Simulation summary

| crystal | space group | functional | remark | E$_{mix}$ (ref. Ag$_2$Cu$_3$ and Ag$_2$Pd$_3$, both I4/mmm) [meV/atom] |
|---|---|---|---|---|
| Ag$_4$Cu$_3$Pd$_3$ | Cmmm, No. 65 | SevenNet-0 (machine-learned potential) | doubtful: the cell and its end members may not have kept one structure | -53.18 |